DFT (r2SCAN) run on B interstitial at the coincidence-site interface between Si-terminated NiSi2(111) and Ta-terminated WC-type TaN(0001), 1 solute per 0.88 nm², 7:12 surface unit cell match, twist angle 10.9°, TaN strain -1% and -1% (remark: not checked against measurements; an idealized interface, with no sites tried inside the TaN; the fracture surfaces are metastable; the host has moments that may be an artifact; the conductor would break within itself first; a host atom has crossed to the other face) finished: EFS^seg, bulk NiSi2 interstitial site to NiSi2 fracture surface (negative if bound) = -3.26 eV